Q: What does r²SCAN shifted to the HSE06 gap give for NaTlNpF$_{6}$ (space group P$\bar{3}$1c)?
A: The index of refraction at 589 nm for light polarized perpendicular to the c-axis is 1.52 and the refractive index along the c axis at 589 nm is 1.51.

Q: What does r²SCAN+rVV10 shifted to the HSE06 gap give for Rb$_{2}$KCdCl$_{5}$ (space group Immm)?
A: The refractive index n$_{a}$ at 589 nm is 1.65, the n$_{b}$(589 nm) is 1.63 and the refractive index along the c axis at 589 nm is 1.65.

Q: What does r²SCAN shifted to the HSE06 gap give for K$_{3}$Pr(PO$_{4}$)$_{2}$ (space group P2$_{1}$/m)?
A: The n (λ = 589 nm, E at 23° to a) is 1.66, the n$_{b}$(589 nm) is 1.66 and the refractive index n for 589 nm light polarised at 23° to the c axis is 1.67.

Task: estimate the r²SCAN shifted to the HSE06 gap + SOC result for PbScInCl$_{6}$ (space group P312).
Answer: index of refraction at 589 nm for light polarized perpendicular to the c-axis 2.04 and refractive index along the c axis at 589 nm 1.97